Crystal & System & Method & Result \\
\hline
initially bare TiN(100), then modified (added O: 8.4 per nm²) & recoil ejection of N from the surface, kick along the outward normal to the N atom, which has 3 N-Ti bonds to the surface and lies 2.26 Å below the highest atom, 0.71 nm² cell at 0 K, one trajectory after a recoil of 10.14 eV & r2SCAN molecular dynamics & force pulling the N back (at 4.65 fs) 3.73 eV/Å; force pulling the N back (at 9.81 fs) 5.40 eV/Å; force pulling the N back (at 14.86 fs) 4.03 eV/Å; force pulling the N back (at 23.07 fs) 3.16 eV/Å; force pulling the N back (at 32.5 fs) 2.35 eV/Å; force pulling the N back (at 52.29 fs) 1.07 eV/Å \\
GaN(0001) with 0.75 ML F (three per four top-layer Ga atoms) & recoil ejection of N from the surface, kick along the outward normal to the N atom, which has 4 N-Ga bonds to the surface and lies 2.34 Å below the highest atom, 1.05 nm² cell at 0 K, one trajectory after a recoil of 11.44 eV & r2SCAN molecular dynamics & force pulling the N back (at 4.37 fs) 3.40 eV/Å; force pulling the N back (at 9.12 fs) 4.83 eV/Å; force pulling the N back (at 13.68 fs) 5.50 eV/Å; force pulling the N back (at 20.43 fs) 3.84 eV/Å; force pulling the N back (at 29.15 fs) 2.69 eV/Å; force pulling the N back (at 40.68 fs) 0.63 eV/Å \\